- amorphous InGaZnO4 of low density (4.75 g/cm³), Ga atom (bonded to 4 O; 3.46 Å from the defect) at interstitial H (charge -1; as H on metal; nearest metals Zn at 1.7 Å, In at 1.8 Å, Zn at 2.9 Å, In at 3.2 Å and Ga at 3.3 Å): r2SCAN meta-GGA (remark: such values missed their lab check; a learned potential made the glass; usually not the lowest form at this charge) ⁷¹Ga quadrupole coupling C_Q (eQV_zz/h) 18.3 MHz, asymmetry parameter of the nuclear quadrupole interaction 0.59